formula & symmetry & system & functional & remark & result \\
\hline
tetragonal Pd$_{12}$Sc$_3$Sb & P4/mmm & neutral C in an interstitial position ($\mathrm{C_{i}}$), calculated in a cell of 32 atoms & SG4 & - & average DOS within approximately ±0.4 eV of the Fermi level 0.400 states/eV per atom \\
tetragonal TiZr$_2$Si$_2$ & P4/mbm & (100) facet, 13.6 Å thick film & DFT-HSE06 & - & workfunction 3.4 eV \\
tetragonal BiY$_2$O$_2$ & I4/mmm & Zn-on-Bi substitution ($\mathrm{Zn_{Bi}}$), substituted fraction x = 1/5 & DFT-PBEsol & - & average DOS within approximately ±0.4 eV of the Fermi level 0.188 states/eV per atom \\
orthorhombic Co$_2$IrCr & Cmcm & (001) facet, 8.0 Å thick film & N12 & doubtful & average DOS within approximately ±0.2 eV of the Fermi level 1.249 states/eV per atom; electron spin polarization in an energy window around E$_F$ -28.03 %; maximum site-projected spin moment 1.651 μB \\
rhombohedral SnGa$_2$I$_6$ & R3 & two-dimensional (2D) nanosheet, 2-layer slab & rVV10 & - & ionization potential (IP) 6.0 eV \\
Ni3Ag3Sn2 & R-3m & (11-20) surface, 10.9 Å film & DFT-HSE06 & doubtful: it includes the strain energy of another functional's geometry & surface energy γ 1.0 J/m² \\
monoclinic Au$_9$Mg$_2$ & C2/m & (001) facet, 18.7 Å thick film & DFT-HSE06 & - & workfunction 4.8 eV \\
Ba2FeTaO6 & P4/mmm & - & DFT-PBEsol & not the ground state & a-axis length 3.977 angstrom; length of lattice vector c 8.279 angstrom \\
monoclinic AuPd$_8$Fe$_2$ & C2/m & (100) facet, 13.2 Å thick film & DFT-PBEsol & - & surface energy γ 2.1 J/m² \\
triclinic Pb$_6$SSe$_2$Te$_3$ & P1 & neutral F in an interstitial position ($\mathrm{F_{i}}$), calculated in a cell of 24 atoms & DFT-r2SCAN & - & computed widest band gap in the vicinity of the Fermi level 0.759 eV; computed energy gap between occupied and unoccupied states 0.000 eV \\
rutile-type CrO$_2$ & - & (100) facet, 11.0 Å thick film & MS2 & doubtful: it includes the strain energy of another functional's geometry & surface energy γ 1.3 J/m² \\
orthorhombic MgSrSi & Pnma & (100) facet, 15.5 Å thick film & DFT (LDA) & doubtful: it includes the strain energy of another functional's geometry & surface energy γ 1.2 J/m² \\
tetragonal Zr$_2$Si & I4/mcm & Mg-on-Zr substitution ($\mathrm{Mg_{Zr}}$), substituted fraction x = 1/16 & DFT-HSE06 & - & average DOS within approximately ±0.4 eV of the Fermi level 0.487 states/eV per atom \\
monoclinic Al$_2$Ag$_2$Se$_3$Te & C2 & S-on-Te substitution ($\mathrm{S_{Te}}$), substituted fraction x = 1/4 & PET-OMat-S+D3(BJ) (machine-learned potential) & - & energy of substitution -1.1 eV \\
NpO2F2 & R-3m & sheet, 1 layer & r2SCAN+D3(BJ) & - & maximum site-projected spin moment 0.750 μB \\
monoclinic Sn$_4$Ge$_3$Si$_5$ & Pm & - & DFT-r2SCAN & doubtful: the k-mesh, or the interpolation on it, may be too coarse & a-axis length 7.235 angstrom \\
PdCo$_3$ & - & film, in (0001) orientation,, thickness of about 8 Å, with substitution of the outermost Pd by Cu & DFT (LDA) & - & average DOS within approximately ±0.2 eV of the Fermi level 0.879 states/eV per atom; electron spin polarization in an energy window around E$_F$ -60.23 %; maximum site-projected spin moment 1.725 μB \\
tetragonal CuRhTi$_6$ & I4/mmm & - & PET-MAD-S 1.6 (machine-learned potential) & - & V/N 16 Å³ per atom \\
trigonal NiLaO$_6$I & P312 & (11$\bar{2}$0) facet, 5.2 Å thick film & DFT-HSE06 & - & mean distance to the closest neighbouring atom 1.891 angstrom; height difference between the highest and lowest nuclei in the film 4.215 angstrom; shortest nearest-neighbor distance 1.787 angstrom \\
tetragonal Ni$_4$Co$_2$FeMn & P4mm & Zn-on-Ni substitution ($\mathrm{Zn_{Ni}}$) (next to 4 Co, 4 Fe and 4 Ni), substituted fraction x = 1/16 & r2SCAN+rVV10 & - & average DOS within approximately ±0.4 eV of the Fermi level 0.696 states/eV per atom; electron spin polarization in an energy window around E$_F$ -51.72 %; total spin moment per cell 49.11 μB; maximum site-projected spin moment 3.558 μB \\
monoclinic NiPd$_2$ & C2/m & - & DFT-PBEsol & - & lowest optical-branch frequency at the BZ center (negative for an imaginary mode) 66.72 cm⁻¹ \\
hexagonal Rh$_3$Y$_2$Si & P6$_3$/mmc & (10$\bar{1}$0) facet, 9.5 Å thick film & r2SCAN+SOC & - & average DOS within approximately ±0.2 eV of the Fermi level 0.648 states/eV per atom \\
monoclinic Ru$_4$Y$_2$BCP$_2$ & C2/m & - & DFT-PBEsol & - & V/N 14 Å³ per atom \\
tetragonal Bi$_3$InTe$_4$ & I4/mmm & neutral vacancy on the Te sublattice ($\mathrm{V_{Te}}$) (next to 4 Bi and 2 In), pure-element reservoirs, 40-atom supercell & DFT-PBEsol & - & ΔE$_f$ 0.6 eV \\